Computed values

When a platinum disulfide/palladium disulfide van der Waals heterostructure is calculated with r2SCAN+rVV10 with HSE06 band edges (remark: this method failed a lab check: barrier for holes), the valence band offset of the bottom layer with respect to the top layer is 0.596 eV.
When Im-3 CoSb3(110) on Fd-3m C(110), fit 2 is calculated with r2SCAN+rVV10 with HSE06 band edges, the valence band offset of the film with respect to the substrate is 1.01 eV and the conduction band offset of the film with respect to the substrate is -3.50 eV.
We ran r2SCAN+rVV10 on P63/mmc Re(0001) on R-3c Ga2O3(01-12), fit 2 and found that its shortest interatomic distance across the interface is 2.03 Å and its interface dipole potential step ΔV is 0.706 eV.
When an indium oxychloride/zirconium diselenide van der Waals heterostructure is calculated with r2SCAN+rVV10 with HSE06 band edges, the conduction band offset of the top layer with respect to the bottom layer is 0.483 eV.
We ran r2SCAN+rVV10 with HSE06 band edges on scheelite hafnium germanate (001) on rhombohedral Sb2TeSe2(0001) and found that its valence band offset of the film with respect to the substrate is -3.71 eV and its conduction band offset of the film with respect to the substrate is 2.03 eV.
When a film of tetragonal InGaSb2(100) [zincblende (110)] on cubic barium telluride (100) is calculated with r2SCAN+rVV10, the work of separation (WoS) is 0.341 J/m^2, the shortest interatomic distance across the interface is 3.03 Å and the interface dipole potential step ΔV is 0.983 eV.
We ran r2SCAN+rVV10 on Os(0001) on TaN-ended TaN(0001) (ε-TaN structure) and found that its interfacial cleavage energy is 3.10 J/m^2, its interfacial work of adhesion (bounded above by 2γ of the metal) is 3.10 J/m^2, its contact angle is 98.6 ° and its vertical distance across the interface is 2.03 Å.
We ran r2SCAN+rVV10 with HSE06 band edges on a lead(110) contact to single-layer zirconium disulfide (remark: this method failed a lab check: a barrier's change between two contacts, against spectra) and found that its Schottky barrier to the conduction band is 0.285 eV and its Schottky barrier to the valence band is 1.70 eV.
We ran r2SCAN+rVV10 on a copper(111) coating on gallium oxide (0001) (corundum structure) (remark: this method failed a lab check: a work of adhesion's change between two substrates) and found that its interfacial cleavage energy is 1.21 J/m^2, its interfacial work of adhesion (bounded above by 2γ of the metal) is 1.21 J/m^2 and its contact angle is 110 °.
When tetragonal NaNbO3 in #127 is calculated with an optimally tuned hybrid (PBE-based, with a spin-orbit correction), the calculated energy difference ΔEg between the smallest direct and fundamental band gaps using the optimally tuned (OT) hybrid is 0.37 eV.
We ran r2SCAN+rVV10 on a film of tetragonal tantalum dioxide (110) on monoclinic zinc metasilicate (100) and found that its shortest interatomic distance across the interface is 1.90 Å and its interface dipole potential step ΔV is 0.377 eV.
We ran r2SCAN+rVV10 on Pbca PdSe2(001) on F-43m AlSb(110) and found that its work of separation (WoS) is 0.380 J/m^2, its shortest interatomic distance across the interface is 2.49 Å and its interface dipole potential step ΔV is 0.342 eV.